Q: What does PET-OMat-S (machine-learned potential) give for HfNiP (P-6m2)?
A: The formation enthalpy is -1.1 eV per atom.

Task: estimate the r2SCAN result for SrCa2LaNi (#123) (biaxially strained by -0.75% in the (100) plane) (remark: without LO-TO splitting).
Answer: maximum zone-center phonon frequency (no LO-TO splitting) 191 cm-1

Task: estimate the r2SCAN+D3(BJ)-ATM result for Zn2Sc3InO8 (R-3m).
Answer: average volume per atom 12 Å³ per atom

Q: What does rVV10 give for Ac3H3I2ClBr3 (Cm) (remark: without LO-TO splitting)?
A: The maximum zone-center phonon frequency (no LO-TO splitting) is 1016 cm-1.

Q: What does SCAN give for V3MoSe2Te6 (#156) (constrained to the W3MoSe2Te6 lattice)?
A: The magnetization M is 0.3 μ_B/atom.

Task: estimate the PBEsol result for Lu2RuAgC (#123).
Answer: lowest zone-centre optic mode frequency (negative when imaginary) 62.57 cm-1

Q: What does HSE06 give for ordered Si0.5Sn0.125Ge0.375 (#1)?
A: The theoretical density is 4.112 g cm⁻³, the mean NN distance is 2.403 angstrom, the a is 5.665 angstrom, the b-axis lattice constant is 5.665 angstrom, the length of lattice vector c is 6.916 angstrom and the mean interatomic distance between germanium and its 4 nearest neighbouring atoms is 2.469 angstrom.

Q: What does PBEsol give for Zr2AlC MAX phase (remark: without LO-TO splitting)?
A: The maximum zone-center phonon frequency (no LO-TO splitting) is 583 cm-1.